We ran PBEsol + Landauer transport on Mo solute at the fcc Ir Σ3 (112)[11̄0] STGB (substitutional at Ir site, 1.38 solute atoms/nm²) (remark: the same calculation in r2SCAN missed its lab check on pure metals' clean boundaries; the solute hardly binds there; the solute's site lies off the boundary plane; may not be converged) and found that its specific resistance added to the clean boundary's is 0.051 fΩ m², its specific resistance is 0.614 fΩ m², its mean electron reflection probability is 55.3 % and its Landauer conductance per area is 0.9001 ×10¹⁵ S/m².